Calculated properties

Nb solute at the (21-31) twin boundary in hexagonal close-packed Ru, most stable site, one solute atom per 0.93 nm² by r2SCAN => distance from the Nb solute to the nearest Ru atom 2.51 Å, q_Bader of the Nb solute 1.33 e, Voronoi volume of the Nb solute 16.5 Å3